Calculated properties

Pb$_{3}$SnTe$_{4}$ in Cmmm, V$_{Te}^{0}$ (next to 5 Pb and 1 Sn), supercell size: 32 atoms, reference: pure elements; PBEsol; formation energy E$_{f}$: 2.06 eV
ZrTi$_{3}$Pt$_{4}$Si$_{4}$ in Pm, V$_{Pt}^{0}$ (site 3 of 4), supercell size: 24 atoms, reference: pure elements; rMS-RPBEl (remark: doubtful: it includes the strain energy of another functional's geometry); formation energy E$_{f}$: 3.22 eV
Mg$_{3}$ZnO$_{4}$ in C2/m, V$_{Mg}^{0}$ (site 3 of 3), supercell size: 32 atoms, reference: pure elements; SevenNet-0 (machine-learned potential); formation energy E$_{f}$: 7.27 eV
Hf2Fe2Zn in P4/mbm, neutral Hf vacancy, 30-atom cell, from the pure elements; PBEsol; formation energy E$_{f}$: 2.13 eV
NiAu3 in P4/mmm, neutral C interstitial, 32-atom cell, Au-rich; PET-MAD-S 1.6 (machine-learned potential); formation energy E$_{f}$: 1.02 eV
TiFeCoGa in F$\bar{4}$3m, Fe$_{Co}^{0}$, supercell size: 32 atoms, reference: pure elements; HSE06 (remark: doubtful: it includes the strain energy of another functional's geometry); formation energy E$_{f}$: 1.37 eV
Ca$_{2}$Ir$_{2}$Al$_{3}$ in C2/m, Ca$_{Al}^{0}$ (next to 2 Al and 4 Ir), supercell size: 28 atoms, reference: pure elements; OFR2 (remark: doubtful: it includes the strain energy of another functional's geometry); formation energy E$_{f}$: 2.10 eV
BaScAuSe$_{3}$ in P2$_{1}$/m, V$_{Ba}^{0}$, supercell size: 24 atoms, reference: pure elements; r²SCAN; formation energy E$_{f}$: 5.24 eV
Sc$_{8}$P$_{3}$S$_{4}$ in C2/m, V$_{P}^{0}$ (site 2 of 2), supercell size: 30 atoms, reference: pure elements; r²SCAN+rVV10 (remark: doubtful: it includes the strain energy of another functional's geometry); formation energy E$_{f}$: 3.85 eV
Rb$_{2}$SeF$_{4}$Br$_{2}$ in I4/mmm, V$_{Se}^{0}$, supercell size: 36 atoms, reference: pure elements; HSE06 (remark: doubtful); formation energy E$_{f}$: 3.51 eV
FeAl in Imma, Fe$_{Al}^{0}$, Fe-rich limit, 36-atom supercell; SOGGA11 (remark: doubtful: it includes the strain energy of another functional's geometry); formation energy E$_{f}$: -0.23 eV
MnFe2PtNi12 in I4/mmm, neutral Pt-on-Fe antisite, 32-atom cell, from the pure elements; PBEsol; formation energy E$_{f}$: 0.25 eV
CeGe2Ru2 in I4/mmm, neutral germanium-on-ruthenium antisite, 25-atom cell, from the pure elements; PBEsol; formation energy E$_{f}$: 1.56 eV
YGaAl$_{6}$N$_{8}$ in P$\bar{4}$2m, V$_{Al}^{0}$ (site 1 of 3), supercell size: 32 atoms, reference: pure elements; MACE-MPA-0 (machine-learned potential) (remark: doubtful: the cell, or its vacuum, may be too small for this result); formation energy E$_{f}$: 6.63 eV
CdHg$_{2}$ZnTe$_{4}$ in P$\bar{4}$2m, V$_{Cd}^{0}$, supercell size: 32 atoms, reference: pure elements; r²SCAN+D3(BJ)-ATM (remark: doubtful); formation energy E$_{f}$: 2.16 eV
MgCdZnO$_{3}$ in P$\bar{4}$m2, Zn$_{Mg}^{0}$, supercell size: 48 atoms, reference: pure elements; mBEEF (remark: doubtful: it includes the strain energy of another functional's geometry); formation energy E$_{f}$: 2.63 eV
InGa$_{3}$Al$_{4}$Se$_{8}$ in P3m1, V$_{Ga}^{0}$ (site 3 of 3), supercell size: 48 atoms, reference: pure elements; HSE06+D3(BJ) (remark: doubtful: it includes the strain energy of another functional's geometry); formation energy E$_{f}$: 2.41 eV
CdSe in R3m, V$_{Se}^{0}$ (site 1 of 3), Se-rich limit, 24-atom supercell; PBEsol; formation energy E$_{f}$: 2.77 eV
Bi$_{2}$Sb$_{2}$STe$_{5}$, Sb$_{Te}^{0}$ (site 1 of 5) in a sheet, supercell size: 20 atoms, reference: pure elements; r²SCAN+D3(BJ) (remark: doubtful: it includes the strain energy of another functional's geometry); formation energy E$_{f}$: 1.17 eV
P in Amm2, neutral P vacancy (site 4 of 4), 24-atom cell, from the pure elements; r²SCAN+D3(BJ); formation energy E$_{f}$: 1.80 eV
Ca$_{3}$InNSb$_{2}$ in Immm, V$_{In}^{0}$, supercell size: 35 atoms, reference: pure elements; PET-OMAD-S (machine-learned potential); formation energy E$_{f}$: 1.83 eV
Mg6LaSc in P4/mmm, neutral Sc-on-Mg antisite (next to 2 La, 10 Mg and 2 Sc), 32-atom cell, from the pure elements; HSE06 (remark: doubtful: it includes the strain energy of another functional's geometry); formation energy E$_{f}$: 0.64 eV
NbMo$_{3}$S$_{3}$Se$_{5}$ in Cm, V$_{S}^{0}$ (next to 3 Mo), supercell size: 24 atoms, reference: pure elements; HSE06 (remark: doubtful: it includes the strain energy of another functional's geometry); formation energy E$_{f}$: 3.40 eV
Na$_{2}$ScSbTe$_{4}$ in P2/m, Te$_{Sb}^{0}$, supercell size: 32 atoms, reference: pure elements; HSE06 (remark: doubtful: it includes the strain energy of another functional's geometry); formation energy E$_{f}$: 1.58 eV
CsRbHgSn in Amm2, Cs$_{Rb}^{0}$, supercell size: 32 atoms, reference: pure elements; PBEsol; formation energy E$_{f}$: -0.10 eV
VNbMo$_{2}$O$_{10}$ in P4mm, C$_{i}^{0}$, supercell size: 28 atoms, reference: pure elements; PBEsol (remark: doubtful); formation energy E$_{f}$: 4.10 eV
Al$_{2}$O$_{3}$ in Pm, V$_{O}^{0}$ (site 3 of 9), Al-rich limit, 30-atom supercell; LAK (remark: doubtful: it includes the strain energy of another functional's geometry); formation energy E$_{f}$: 1.43 eV
Na$_{3}$Ca$_{3}$AlSb$_{4}$ in P6$_{3}$mc, H$_{i}^{0}$, supercell size: 44 atoms, reference: pure elements; MACE-MPA-0 (machine-learned potential); formation energy E$_{f}$: 0.56 eV
Ga$_{7}$P$_{2}$As$_{2}$Sb$_{3}$ in Cm, Sb$_{P}^{0}$ (site 2 of 2), supercell size: 28 atoms, reference: pure elements; LDA (remark: doubtful: it includes the strain energy of another functional's geometry); formation energy E$_{f}$: 0.39 eV
Pt$_{2}$Cu$_{3}$ in C2/m, C$_{i}^{0}$, Cu-rich limit, 30-atom supercell; PBEsol; formation energy E$_{f}$: 2.19 eV
La$_{2}$NiAu$_{3}$Ge$_{4}$ in P$\bar{4}$m2, V$_{Ge}^{0}$ (site 1 of 3), supercell size: 30 atoms, reference: pure elements; PET-OMAD-S (machine-learned potential); formation energy E$_{f}$: 0.38 eV
PtAl4Si in R-3m, neutral Al-on-Si antisite, 24-atom cell, from the pure elements; r²SCAN; formation energy E$_{f}$: 0.33 eV